amorphous SiO2 surface model (OH coverage = 4.1 nm⁻²), band of the O-H stretch of OH bonded to Si (one mode per cell) at the reacting site after the step O-H* + O-HfI3* → (O)2HfI2* + HI (earlier: HfI4 binds at O-H and loses I as HI), 1.5 nm² cell by DFT-PBEsol (remark: not checked against measurements; one small patch, and a learned potential made the glass; the product may have lower forms) => IR intensity per cell with the field normal to the surface 27 km/mol